Computed values

[DFT-r2SCAN] cubic scandium trialuminide (space group No. 221), freestanding 0.72-nm-thick (110)-oriented thin film, 5 atomic layers thick, Al-terminated top and bottom, top side covered with 4.2 ordered F adatoms per nm² (remark: not checked against measurements): fluorine adsorption energy ΔE_ads per adatom (referenced to ½ F2, negative if favorable, without zero-point correction) = -4.81 eV